- monoclinic HfO2 (P21/c, monoclinic), pair made of interstitial H and interstitial H, charge 0, C1 symmetry, local vibrational mode: the 2nd highest of 4, a rattling of H2 mixed with its rotation, which is far from harmonic: DFT (r2SCAN) harmonic isotopic wavenumber shift for H → D substitution at both H sites of the defect -356.4 cm^-1, harmonic isotopic frequency ratio ω_H/ω_D (D substituted at both H sites of the defect) 1.399
- C (Fd-3m, cubic), interstitial N, charge +1, C2 but nearly C2v symmetry, local vibrational mode: the 3rd highest of 3: DFT (r2SCAN) harmonic ¹⁴N → ¹⁵N isotope shift for the defect N atom -19.1 cm^-1